DFT results

We ran WC on hexagonal InAu2 [#194] (remark: doubtful: it includes the strain energy of another functional's geometry) and found that its E_f is -0.1 eV atom⁻¹.
When monoclinic Zn3HgSSe3 [#8] is calculated with PET-OMat-S (machine-learned potential), the E_f is -0.6 eV atom⁻¹.
We ran r²SCAN on hexagonal TiHf3P4 [#187] (P-6m2 order with 50% unlike pairs) and found that its E_f is -1.4 eV atom⁻¹.
When hexagonal Zn3Ga2RuLa3 [#189] is calculated with PET-OMat-S (machine-learned potential), the E_f is -0.4 eV atom⁻¹.
We ran r²SCAN on monoclinic Cr2Au2O7 [#12] and found that its E_f is -1.1 eV atom⁻¹.
When tetragonal NbZrGe [#139] is calculated with MACE-MPA-0 (machine-learned potential), the E_f is -0.7 eV atom⁻¹.
When Pb7S2Se2Te3 [C2/m] is calculated with PET-OMat-S (machine-learned potential), the E_f is -0.5 eV atom⁻¹.
We ran PBEsol on tetragonal Al4CuCo5 [#123] and found that its E_f is -0.4 eV atom⁻¹.
We ran vdW-DF3-opt2 on Hf4Ru5Zn [P4/mmm] (remark: doubtful: it includes the strain energy of another functional's geometry) and found that its E_f is -0.7 eV atom⁻¹.
When rhombohedral Zr2BiKO6 [#146] is calculated with MACE-MPA-0 (machine-learned potential), the E_f is -2.7 eV atom⁻¹.
We ran LDA on triclinic Pb4H6Cl10Si4 [#2] (remark: doubtful: it includes the strain energy of another functional's geometry) and found that its E_f is -0.5 eV atom⁻¹.
When tetragonal Sr3BaS4 [#123] is calculated with MS0, the E_f is -2.3 eV atom⁻¹.
We ran LDA on rhombohedral AuCoRh2Mg4 [#166] (remark: doubtful: it includes the strain energy of another functional's geometry) and found that its E_f is -0.3 eV atom⁻¹.
We ran r²SCAN on rhombohedral ZnCuRuSr [#160] and found that its E_f is 0.0 eV atom⁻¹.
When rhombohedral FeCsF6 [#166] is calculated with PBEsol, the E_f is -2.2 eV atom⁻¹.
When cubic BiSnAu [#216] is calculated with rev-vdW-DF2, the E_f is -0.1 eV atom⁻¹.